PET-MAD-S 1.6+D3(BJ) (machine-learned potential) predicts that O3-NaScO₂ (-2.4% uniaxial strain along [0001]) has a lowest optical phonon at the zone centre (negative if imaginary) of 198.4 cm⁻¹.
GGA-PBEsol predicts that NiAs-type NiBi (-2% uniaxial strain along [0001]) has a lowest optical phonon at the zone centre (negative if imaginary) of 96.43 cm⁻¹.